{"formula": "H-covered (000-1) surface of InN", "case": "reaction CH3(g) + H* → CH4(g) (abstraction by a radical) at a surface N atom, 3/4 ML H, 1.30 nm² supercell", "xc": "transition-state theory on rev-vdW-DF2//r²SCAN+rVV10", "remark": "r2SCAN+rVV10 missed its lab check on barriers", "log10 r (r in s⁻¹ per free site), from the gas phase at 1 Torr and 400 °C": 3.3, "log10 r (r in s⁻¹ per free site), from the gas phase at 1 Torr and 550 °C": 3.5, "log10 r (r in s⁻¹ per free site), from the gas phase at 1 Torr and 700 °C": 3.6}
{"formula": "interstitial O near the interface of amorphous ZrO2 on amorphous Al2O3", "case": "4.3 Å into the amorphous ZrO2 from interface 1, bonded to 1 O + 2 Zr at charge +2, bonded to 3 Zr at charge -2", "xc": "HSE06", "remark": "one site in one model; a metastable level; includes a wider rearrangement of the stack; the defect moves or rebonds away from this site; its depth differs with its charge; this method missed its lab check; includes rebonding", "mass-weighted displacement ΔQ between charge states +2 and +1 [amu^½ Å]": 14.6}
{"formula": "clean (001) surface of germanium with 2×1 periodicity", "case": "reaction PCl3(g) → PCl2* + Cl* (dissociative adsorption; the two halves go to facing atoms of two dimer rows) at whichever two nearby dimer atoms give the lowest path (bare Ge and bare Ge), lateral cell area of 2.56 nm²", "xc": "RPBE//r²SCAN+rVV10", "remark": "not checked against measurements", "precursor-state adsorption energy before reaction (negative = bound) [eV]": 0.08, "energy of reaction, from isolated reactants to product [eV]": -0.96, "reaction energy ΔE, separated reactants → product, at the most favorable site found [eV]": -0.88}
{"formula": "reactant complex of the gas-phase abstraction by CH3 from Zr(N(CH3)2)4, giving Zr(CH3NCH2)(N(CH3)2)3 and CH4", "case": "doublet spin state", "xc": "ωB97X-D3(BJ)", "length of the C–H bond that is cleaved in the reaction [Å]": 1.11, "Mayer bond order of the reaction's scissile C–H bond": 0.92, "separation of the carbon and hydrogen atoms between which the reaction forms a bond [Å]": 2.65, "MBO(C–H) for the bond formed during the reaction": 0.03}
{"formula": "Ge-Ge bond of the germanium cluster model GeH2(OH)-GeH3 undergoing oxidation by H2O2 plus HF in aqueous solution", "case": "stepwise oxidation by 1 molar preassociated etchant with 3 added explicit waters", "xc": "r²SCAN-D4/SMD//B3LYP-D4", "remark": "this method missed its lab check", "Gibbs energy change ΔG for forming the prereaction complex from the separated reactants at 25 °C [kJ/mol]": 12.5, "ΔG(separated reactants → intermediate adduct) at 25 °C [kJ/mol]": 23.9, "Gibbs energy of the second transition state relative to the separated reactants (Ge-F forms, Ge-O forms, Ge-Ge breaks, O-O breaks and H transfer, 25 °C) [kJ/mol]": 74.1, "relative free energy of the product complex (PC) at 25 °C, with the sum of the isolated reactants set to zero [kJ/mol]": -363.1}
{"formula": "a-GaZnO (Ga:Zn = 1:2)", "case": "O atom (bonded to 3 Ga at 1.84 to 1.95 Å), undefected host, quenched structure no. 6", "xc": "r²SCAN with semicore states", "remark": "such values missed their lab check; a learned potential made the glass", "oxygen-17 quadrupolar coupling C_Q [MHz]": 5.83}
{"formula": "elementary step CH3CH2I* → CH3CHI* + H* on CO-covered Ru(0001) with 9.8 preadsorbed CO per nm²", "case": "lateral cell area: 1.02 nm²", "xc": "rev-vdW-DF2", "remark": "not checked against measurements; an adsorbed state may be short-lived", "ΔE of reaction with adsorbates at infinite separation [eV]": 0.76}
{"formula": "a-InZnO (In:Zn = 2:1)", "case": "O atom (bonded to 2 In and 2 Zn; 3.45 Å from the defect) at an O vacancy (charge 0; the missing O was bonded to 4 In; nearest metals In at 1.4 Å, In at 2.0 Å, In at 2.4 Å, In at 2.8 Å and Zn at 3.7 Å)", "xc": "LAK on r²SCAN geometries", "remark": "such values missed their lab check; a learned potential made the glass; the sign means little, as η is near 1", "oxygen-17 quadrupolar coupling C_Q [MHz]": -2.08}
{"formula": "aqueous peracetic acid with HF oxidizing the Ge-Ge bond of the germanium model cluster GeH2(OH)-GeH3", "case": "stepwise oxidation by 1 molar preassociated etchant with 3 added explicit waters", "xc": "LC-ωPBE-D3(BJ)/SMD//B3LYP-D4", "remark": "this method missed its lab check", "Gibbs energy change ΔG for forming the prereaction complex from the separated reactants at 25 °C [kJ/mol]": 17.3, "G_rel of the 1st TS (Ge–O formation with 2-fold H transfer, 25 °C, separated reactants as reference) [kJ/mol]": 42.6, "ΔG(separated reactants → intermediate adduct) at 25 °C [kJ/mol]": 22.0, "relative free energy ΔG of transition state 2 (2 H transfers accompanying Ge–O formation and rupture of Ge–Ge and O–O) at 25 °C with the separated reactants taken as zero [kJ/mol]": 135.3, "relative free energy of the product complex (PC) at 25 °C, with the sum of the isolated reactants set to zero [kJ/mol]": -373.3}
{"formula": "the reaction HfF4* → HfF3* + F* on Si-terminated HfSi(210) (axes b < c < a)", "xc": "harmonic transition-state theory on RPBE//rev-vdW-DF2", "log10 of the rate constant of the forward reaction in s⁻¹ at 200 °C": 8.5, "log10 of the rate constant of the forward reaction in s⁻¹ at 300 °C": 9.3, "log10 of the rate constant of the forward reaction in s⁻¹ at 400 °C": 10.0, "base-10 logarithm of the per-site reverse rate constant in s⁻¹ at 300 °C and unit coverages": 9.8, "common logarithm of the reaction probability per molecule striking the surface from the gas at 300 °C": -0.1}
{"formula": "zinc telluride", "case": "boron on the tellurium site", "xc": "r²SCAN+rVV10 with HSE06 band edges", "remark": "a charge may not be stable", "most positive thermodynamically stable charge state [e]": 1}
{"formula": "chlorine substituted on a Si site at the CSL interface between C54-type TiSi2(001) and bcc Ta(110)", "case": "substituting for Si 3.2 Å from the interface plane, one solute atom per 1.18 nm², matched at 6:15 surface cells, rotated by 10.7°, Ta strained by 1.6% and 0.2%, with a the shortest axis and c the longest", "xc": "r2SCAN", "remark": "not checked against measurements; an idealized interface, with no sites tried inside the Ta", "segregation energy relative to a substitutional site in bulk TiSi2 (negative = favorable segregation) [eV]": -0.82}